At the MS2 level, SrLa (space group #65) (remark: doubtful: it includes the strain energy of another functional's geometry) shows a formation energy from the elements of 0.2 eV atom⁻¹.
At the rSCAN level, Hf3TiO8 (space group #215) (remark: doubtful: it includes the strain energy of another functional's geometry) shows a formation energy from the elements of -3.8 eV atom⁻¹.
At the r²SCAN+rVV10 level, MnP-type iron arsenide (space group #62) (remark: doubtful: it includes the strain energy of another functional's geometry) shows a formation energy from the elements of -0.1 eV atom⁻¹. When it is measured, the formation enthalpy is -43.51 kJ/mol (westerveldite, 298.15 K).
At the LDA level, NbWS4 (space group #187) (remark: doubtful: it includes the strain energy of another functional's geometry) shows a formation energy from the elements of -1.1 eV atom⁻¹.